Calculated properties

Compound  Case  Theory  Remark  Result
Ni(PF3)4 adsorbate on the NiSi(111) slab with mixed Ni–Si termination and a pre-existing Cl adlayer of 5.2 atoms/nm²  1.54 nm² cell  r2SCAN+rVV10//rev-vdW-DF2  the same calculation in rev-vdW-DF2 missed its lab check on clean surfaces; the search may have missed a lower arrangement of the layer  adsorption energy (negative values indicate binding) -0.62 eV; change in adsorption energy relative to the clean surface (positive = weaker binding) 0.01 eV
HCHO adsorbed on the Mo(110) surface precovered with 2.7 × 10^14 CH2CHCH2/cm²  1.12 nm² cell  RPBE//rev-vdW-DF2  the same calculation in rev-vdW-DF2 missed its lab check on clean surfaces  adsorption energy (negative values indicate binding) -1.28 eV; change in adsorption energy relative to the clean surface (positive = weaker binding) 0.28 eV
Al(iPr-amd)(C2H5)2 on the Al-terminated NiAl(100) surface  iPr-amd: N,N'-diisopropylacetamidinate  rev-vdW-DF2  this method missed its lab check; a bond is so stretched that an adsorbate may be little more than its pieces  adsorption energy (negative values indicate binding) -2.19 eV; formation energy w.r.t. Al(s) + CH4(g) + NH3(g) + H2(g) 6.02 eV
Ru(acac)2(CO)2 adsorbed on Ru(0001) precovered with 5.7 NH per nm²  1.59 nm² cell, acac: acetylacetonate  RPBE//rev-vdW-DF2  the same calculation in rev-vdW-DF2 missed its lab check on clean surfaces  adsorption energy (negative values indicate binding) 1.17 eV; change in adsorption energy relative to the clean surface (positive = weaker binding) 0.64 eV
IrH(CO)4 adsorbed on Ir(111) precovered with 5.8 CO per nm²  1.03 nm² cell  rev-vdW-DF2  this method missed its lab check on clean surfaces; the layer rearranges into a higher form than its reference, and a lower one may exist; an adsorbed state may be short-lived; it may split as it lands  adsorption energy (negative values indicate binding) -2.36 eV
CH3NCH2 adsorbed on Si-terminated MnP-structured RhSi(011) (b < a < c) precovered with 12.6 Si nm⁻²  1.58 nm² cell  optB88-vdW//rev-vdW-DF2  the same calculation in rev-vdW-DF2 missed its lab check on clean surfaces; the surface itself rearranges; the search may have missed a lower arrangement of the layer  adsorption energy (negative values indicate binding) -2.14 eV; change in adsorption energy relative to the clean surface (positive = weaker binding) -0.64 eV
RuF5 adsorbed on Ru/Si-terminated CsCl-type RuSi(110) precovered with 14.4 Si per nm²  0.97 nm² cell  optB88-vdW//rev-vdW-DF2  the same calculation in rev-vdW-DF2 missed its lab check on clean surfaces; an adsorbed state may be short-lived; it may split as it lands  adsorption energy (negative values indicate binding) -5.56 eV
adsorbed cyclo[C(CHCH3)CHCHCHCH] on the Al-terminated Ni2Al3(10-11) surface  -  r2SCAN+rVV10//rev-vdW-DF2  the same calculation in rev-vdW-DF2 missed its lab check  adsorption energy (negative values indicate binding) -3.08 eV; formation energy w.r.t. CH4(g) + H2(g) 6.27 eV
SiH2I2 on Me-amd-precovered Co/Si-terminated CoSi(100) (3.2 Me-amd/nm²)  1.56 nm² cell, Me-amd: N,N'-dimethylacetamidinate  rev-vdW-DF2  this method missed its lab check on clean surfaces; it may split as it lands; the layer has a lower arrangement that the search missed  adsorption energy (negative values indicate binding) -0.58 eV
SiH2Cl2 adsorbed on a silicon-terminated Mo3Si(110) slab precovered with 17.0 oxygen atoms per nm²  1.35 nm² cell  r2SCAN+rVV10//rev-vdW-DF2  the same calculation in rev-vdW-DF2 missed its lab check on clean surfaces; the surface itself rearranges; the layer rearranges into a lower form than its reference; it may split as it lands; the search may have missed a lower arrangement of the layer; may include a further rebuilding of the surface  adsorption energy (negative values indicate binding) -0.46 eV
HNMe2 adsorbed on bare GaP(110)  coverage 0.80 per nm², intact  ωB97M-V//r2SCAN+rVV10  the same calculation in r2SCAN+rVV10 missed its lab check  E_ads (negative for stable adsorption) -1.65 eV
RuF5 adsorbed on an aluminum-terminated RuAl(100) slab precovered with 22.3 ruthenium atoms per nm²  1.07 nm² cell  r2SCAN+rVV10//rev-vdW-DF2  the same calculation in rev-vdW-DF2 missed its lab check on clean surfaces; the layer rearranges into a lower form than its reference; an adsorbed state may be short-lived; it may split as it lands; the layer has a lower arrangement that the search missed; the layer is metastable  adsorption energy (negative values indicate binding) -6.40 eV; change in adsorption energy relative to the clean surface (positive = weaker binding) 2.81 eV
atomic Cl on TaSi2(10-12), Si termination, precovered by 9.2 Cl per nm²  1.53 nm² cell  RPBE//rev-vdW-DF2  the same calculation in rev-vdW-DF2 missed its lab check on clean surfaces; the surface itself rearranges; the layer rearranges into a higher form than its reference, and a lower one may exist; an adsorbed state may be short-lived; the layer has a lower arrangement that the search missed; may include a further rebuilding of the surface; the layer is metastable  adsorption energy (negative values indicate binding) -1.63 eV; change in adsorption energy relative to the clean surface (positive = weaker binding) 1.48 eV
HfCp(NMe2)3 adsorbed on aminated monoclinic HfO2(001), with 3.8 bridging NH2 and 3.8 bridging OH per nm²  coverage 0.95 per nm², intact  RPBE-D3//r2SCAN+rVV10  not checked against measurements; the surface is metastable, as it has a lower form  E_ads (negative for stable adsorption) -1.15 eV
CO(ads) on Ti5Si3(0001) with Si/Ti termination  -  RPBE//rev-vdW-DF2  the same calculation in rev-vdW-DF2 missed its lab check; the program warned about an electronic state  adsorption energy (negative values indicate binding) -1.80 eV; ΔE_f (vs. CH4(g), H2O(g), H2(g)) 0.92 eV
OH adsorbed on hydroxylated monoclinic ZrO2(001), with 7.5 bridging OH per nm²  coverage 0.93 per nm², intact  rev-vdW-DF2//r2SCAN+rVV10  not checked against measurements  E_ads (negative for stable adsorption) -1.55 eV
SiH3Cl* on Si-terminated tetragonal WSi2(112) with Br* preadsorbed at 6.4 nm⁻²  1.24 nm² cell  RPBE//rev-vdW-DF2  the same calculation in rev-vdW-DF2 missed its lab check on clean surfaces; the surface itself rearranges; the layer has a lower arrangement that the search missed  adsorption energy (negative values indicate binding) 0.31 eV; change in adsorption energy relative to the clean surface (positive = weaker binding) 0.16 eV
SiCl4 adsorbed on Si-terminated CoSi2(111) precovered with 2.7 Me-amd per nm²  1.49 nm² cell, Me-amd: N,N'-dimethylacetamidinate  rev-vdW-DF2  this method missed its lab check on clean surfaces; the layer has a lower arrangement that the search missed  adsorption energy (negative values indicate binding) -0.77 eV
EtSH adsorbed on Ge(111), with one H on each top Ge atom  coverage 0.80 per nm², intact  r2SCAN+rVV10  not checked against measurements  E_ads (negative for stable adsorption) -0.26 eV
H2 adsorbate on the RhAl(110) slab with mixed Al–Rh termination and a pre-existing H adlayer of 13.8 atoms/nm²  1.01 nm² cell  optB88-vdW//rev-vdW-DF2  the same calculation in rev-vdW-DF2 missed its lab check on clean surfaces  adsorption energy (negative values indicate binding) -0.07 eV
Sc(Me-amd)Cp2 adsorbed on Sc/Si-terminated ScSi(010) (axes c < a < b)  Me-amd: N,N'-dimethylacetamidinate  optB88-vdW//rev-vdW-DF2  the same calculation in rev-vdW-DF2 missed its lab check; an adsorbate's ring lies on the surface, and has nearly left its metal; some starts fell apart, so it may be short-lived  adsorption energy (negative values indicate binding) -2.80 eV; formation energy w.r.t. Sc(s) + CH4(g) + NH3(g) + H2(g) 9.35 eV
Si2Cl6/PtSi(011) (b < a < c setting, Si-terminated) with 5.7 Cl/nm² preadsorbed  1.58 nm² cell  rev-vdW-DF2  this method missed its lab check on clean surfaces; the surface itself rearranges  adsorption energy (negative values indicate binding) -0.33 eV; change in adsorption energy relative to the clean surface (positive = weaker binding) 0.17 eV
Si2Cl6 adsorbate on the (110) face of fluorinated rutile TiO2, 5.2 terminal F/nm² and 5.2 bridging F/nm²  coverage 0.87 per nm², intact  r2SCAN+rVV10  not checked against measurements; depends on the slab's thickness; the surface is metastable, as it has a lower form; at best metastable, as a reacted form is lower in r2SCAN+rVV10  E_ads (negative for stable adsorption) -0.53 eV
CO2 adsorbed on hydroxylated wurtzite ZnO(0001), with 5.6 bridging OH per nm²  coverage 0.92 per nm², intact  RPBE-D3//r2SCAN+rVV10  not checked against measurements; the slab has an unscreened polarization field; a bond of the surface opens  E_ads (negative for stable adsorption) -1.12 eV
SiMe4 adsorbed on bare Al(111)  coverage 0.91 per nm², intact  rev-vdW-DF2  the same calculation in r2SCAN+rVV10 missed its lab check  E_ads (negative for stable adsorption) -0.35 eV
aniline adsorbed on bare diamond(100), with symmetric dimers (2×1)  coverage 0.99 per nm², intact  rev-vdW-DF2//r2SCAN+rVV10  the same calculation in r2SCAN+rVV10 missed its lab check  E_ads (negative for stable adsorption) -5.59 eV
SiH2Cl2 adsorbed at the bare (1-102) face of α-Al2O3  coverage 0.82 per nm², intact  r2SCAN+rVV10  not checked against measurements  E_ads (negative for stable adsorption) -2.23 eV
H2O2 adsorbed on (111)-oriented rhodium after prior adsorption of 1.9 C₅H₅ groups per nm²  1.57 nm² cell  r2SCAN+rVV10//rev-vdW-DF2  the same calculation in rev-vdW-DF2 missed its lab check on clean surfaces; the slab's lower magnetic state isn't used  adsorption energy (negative values indicate binding) -0.85 eV
OH adsorbed on Si(111), with one OH on each top Si atom  coverage 0.87 per nm², intact  ωB97M-V//r2SCAN+rVV10  not checked against measurements; an idealized termination; a bond of the surface opens  E_ads (negative for stable adsorption) -2.64 eV
OH adsorbed on AlN(10-10), with one OH on each top Al and one H on each top N  coverage 1.08 per nm², intact  ωB97M-V//r2SCAN+rVV10  not checked against measurements; the surface is metastable, as it has a lower form; at best metastable, as a reacted form is lower in r2SCAN+rVV10; a bond of the surface opens  E_ads (negative for stable adsorption) -0.41 eV
TMGa adsorbed on the clean Nb(110) surface  coverage 0.81 per nm², intact  r2SCAN+rVV10  this method missed its lab check; at best metastable, as a reacted form is lower in r2SCAN+rVV10  E_ads (negative for stable adsorption) -1.97 eV
RuCp2 adsorbed on bare θ-TaN(0001), ending in Ta  coverage 1.12 per nm², intact  r2SCAN+rVV10  this method missed its lab check; the program warned about an electronic state; partly dissociated, with a bond stretched by over 18%; the surface is metastable, as it has a lower form  E_ads (negative for stable adsorption) -5.76 eV